- Al$_{2}$As$_{2}$O$_{7}$Rb$_{2}$ (space group P-3m1): r2SCAN formation energy -2.32 eV per atom